At the r²SCAN level, Sc2PdB6 in Pbam shows a Sc 3d orbital occupancy per atom of 1.8, a Sc 3d-band center vs. E_F (occupied states) of -3.21 eV, a Pd 4d orbital occupancy per atom of 8.8, a Pd 4d-band center vs. E_F (occupied states) of -4.96 eV, a B 2p orbital occupancy per atom of 2.6 and a B 2p-band center vs. E_F (occupied states) of -4.66 eV.
According to HSE, Tl2MnGaSe4 in I-4 has a calculated minimum direct band gap of 0.77 eV and a calculated energy gap including spin-orbit interaction of 0.63 eV.
At the r2SCAN+rVV10 shifted to the HSE06 gap level, K2NiTe2 in Immm shows a calculated absorption onset energy minus bandgap of 1.43 eV, a direct optical absorption onset E_onset at 10 μm⁻¹ of 2.93 eV, a direct absorption coefficient at 589 nm of 0.00 per μm and a theoretical maximum power conversion efficiency of a 0.5 μm thick solar cell from direct absorption of 4.5 %.
According to r²SCAN, EuYAl6(BO3)8 in C2 has a saturation magnetization of 0.19 T.
According to r²SCAN, Mg2Pd2Ga3 in C2/m has a bare intraband plasma frequency ħω_p of 5.59 eV, a minimum unscreened ħω_p over polarizations of 4.40 eV, a lowest plasmon energy of 14.45 eV, a plasmonic quality factor −ε_1/ε_2 at 633 nm of 0.38, an opaque-surface solar absorptance α_sol of 33 % and a T_lum (film thickness 10 nm) of 23 %.
According to r²SCAN, CaCu12 in I4/mmm has a mean Bader basin volume V_Bader of Ca of 12.6 Å³ and a mean Bader basin volume V_Bader of Cu of 13.0 Å³.
According to r²SCAN, Ti4NiInN2 in P-6m2 has a zz component of the Ni electric-field-gradient tensor in its principal axis system of 0.43 ×10²¹ V/m², a Ni-site field-gradient asymmetry parameter of 0.00, an absolute value of the nuclear quadrupole coupling constant of nickel of 1.68 MHz, a maximum nickel nuclear quadrupole resonance (NQR) frequency of 0.840 MHz, a zz component of the In electric-field-gradient tensor in its principal axis system of -20.5 ×10²¹ V/m² and an In-site field-gradient asymmetry parameter of 0.00.
According to r²SCAN, Ca8RhAg2 in C2/m has a partial DOS of Ca 3d states at E_F per eV and Ca atom of 0.71, a partial DOS of Rh 4d states at E_F per eV and Rh atom of 0.22 and a partial DOS of Ag 4d states at E_F per eV and Ag atom of 0.037.